r2SCAN gives an Ir-for-Nb substitution in hexagonal niobium disilicide [#180] (element-rich limits at μi = μi(pure element) or where a vacancy formation energy reaches zero, other compounds neglected) (remark: not checked against measurements) a solution energy (Nb-rich, Ir from bulk Ir) of 1.31 eV and a solution energy (Si-rich, Ir from bulk Ir) of -0.30 eV.

RPBE on r²SCAN geometries gives an Os-for-N substitution in cubic titanium(III) nitride [#225] (element-rich limits at μi = μi(pure element) or where a vacancy formation energy reaches zero, other compounds neglected) (remark: not checked against measurements) a solution energy (Ti-rich, Os from bulk Os) of 6.53 eV and a solution energy (N-rich, Os from bulk Os) of 8.29 eV.